DFT results

formula	symmetry	method	energy of mixing from PtAuAg2 and PtAuMg2 in the R-3m structure [meV/atom]
Pt4Au4MgAg7	R3m	PBEsol	-27.60
PtAuMgAg	P2/m	r²SCAN	-47.26